First-principles data

SiGe (F-43m) at a substitutional In doping level of 2.2×10²⁰ cm⁻³ (Si-site dopant fraction x = 0.926%) (periodically doped ordered alloy, neutral impurities, r2SCAN cell parameters from before doping, excluding SOC) was studied in TASK on r2SCAN geometries (remark: not checked against measurements), where its hole–dopant scattering potential (rms matrix element × cell volume) for states 0.38 Å⁻¹ apart and 0.14 eV from the band edge equals 170 eV Å³. Within r2SCAN, Si (Fd-3m) substitutionally doped with 1.5×10²¹ cm⁻³ Al (3.12 at.%) (neutral dopants in a periodic supercell, undoped r2SCAN lattice parameters, without SOC) (remark: not checked against measurements) is found to have a hole–dopant scattering potential (rms matrix element × cell volume) for states 0.82 Å⁻¹ apart and 0.32 eV from the band edge of 99 eV Å³. Within HSE06 on r2SCAN geometries, Si3Ge (P-4m2) with B on 4.17% of the Si sites (1.5×10²¹ cm⁻³) (ordered alloy, periodic array of neutral dopants, site beside 4 Si, at the undoped r2SCAN lattice, site symmetry -42m, no spin-orbit coupling) (remark: not checked against measurements; another form is close in energy, and other methods may prefer it) is found to have a hole–dopant scattering potential (rms matrix element × cell volume) for states 0.81 Å⁻¹ apart and 0.34 eV from the band edge of 5 eV Å³. Within LAK on r2SCAN geometries, InAs (F-43m) with C on 1.56% of the As sites (2.8×10²⁰ cm⁻³) (periodic array of neutral dopants, at the undoped r2SCAN+rVV10 lattice, no spin-orbit coupling) (remark: not checked against measurements) is found to have a hole–dopant scattering potential (rms matrix element × cell volume) for states 0.45 Å⁻¹ apart and 0.17 eV from the band edge of 13 eV Å³. Within r2SCAN, 4H-SiC (space group P6₃mc) with 1.56% of the Si atoms replaced by B (7.6×10²⁰ cm⁻³) (dopants: neutral and periodic, site: hexagonal, neighbors: 4 C, lattice: undoped r2SCAN, site symmetry: 3m, SOC: off) (remark: not checked against measurements; another form is close in energy, and other methods may prefer it) is found to have a hole–dopant scattering potential (rms matrix element × cell volume) for states 0.59 Å⁻¹ apart and 0.14 eV from the band edge of 77 eV Å³. 2H-MoS₂ (P63/mmc) with 12.5% of the Mo atoms replaced by Nb (2.3×10²¹ cm⁻³) (bulk layered compound, periodic impurities in the neutral charge state, lattice vectors from r2SCAN+rVV10 before doping, SOC off) was studied in TASK on r2SCAN+rVV10 geometries (remark: not checked against measurements), where its hole–dopant scattering potential (rms matrix element × cell volume) for states 1.14 Å⁻¹ apart and 0.90 eV from the band edge equals 69 eV Å³. Within r2SCAN on r2SCAN+rVV10 geometries, 2H-WS₂ (P63/mmc) with 12.5% of the W atoms replaced by Nb (2.3×10²¹ cm⁻³) (bulk layered compound, periodic impurities in the neutral charge state, lattice vectors from r2SCAN+rVV10 before doping, SOC off) (remark: not checked against measurements) is found to have a hole–dopant scattering potential (rms matrix element × cell volume) for states 1.14 Å⁻¹ apart and 0.96 eV from the band edge of 80 eV Å³. SiGe (space group F-43m) doped with Al to 1.5×10²¹ cm⁻³ (6.25% substitution of Ge) (periodically doped ordered alloy, neutral impurities, r2SCAN cell parameters from before doping, excluding SOC) was studied in r2SCAN (remark: not checked against measurements), where its hole–dopant scattering potential (rms matrix element × cell volume) for states 0.80 Å⁻¹ apart and 0.36 eV from the band edge equals 82 eV Å³. Within TASK on r2SCAN geometries, Ge:In (Fd-3m, [In] = 6.8×10²⁰ cm⁻³, 1.56% of Ge sites) (regularly spaced neutral dopants, constrained to the pristine r2SCAN cell, no SO coupling, CBM assigned to the L point) (remark: not checked against measurements) is found to have a hole–dopant scattering potential (rms matrix element × cell volume) for states 0.55 Å⁻¹ apart and 0.38 eV from the band edge of 100 eV Å³. SiGe (F-43m) at a substitutional Al doping level of 7.3×10²⁰ cm⁻³ (Si-site dopant fraction x = 3.12%) (periodically doped ordered alloy, neutral impurities, r2SCAN cell parameters from before doping, excluding SOC) was studied in TASK on r2SCAN geometries (remark: not checked against measurements), where its hole–dopant scattering potential (rms matrix element × cell volume) for states 0.57 Å⁻¹ apart and 0.34 eV from the band edge equals 68 eV Å³. B-substituted Si₃Ge (P-4m2, 6.25% of Ge atoms replaced, dopant density 7.5×10²⁰ cm⁻³) (periodically doped ordered alloy, neutral impurities, r2SCAN cell parameters from before doping, excluding SOC) was studied in HSE06 on r2SCAN geometries (remark: not checked against measurements), where its hole–dopant scattering potential (rms matrix element × cell volume) for states 0.57 Å⁻¹ apart and 0.32 eV from the band edge equals 39 eV Å³. SiGe (F-43m) at a substitutional Al doping level of 8.7×10²⁰ cm⁻³ (Ge-site dopant fraction x = 3.7%) (periodically doped ordered alloy, neutral impurities, r2SCAN cell parameters from before doping, excluding SOC) was studied in TASK on r2SCAN geometries (remark: not checked against measurements), where its hole–dopant scattering potential (rms matrix element × cell volume) for states 0.65 Å⁻¹ apart and 0.43 eV from the band edge equals 42 eV Å³.